Computed values

Compound & Space group & Functional & Net moment [μB/atom] \\
\hline
Y$_3$C$_2$ & No. 164 & r²SCAN+rVV10 & 0.0 \\
Cs$_2$Se$_3$ & No. 36 & r²SCANh & 0.0 \\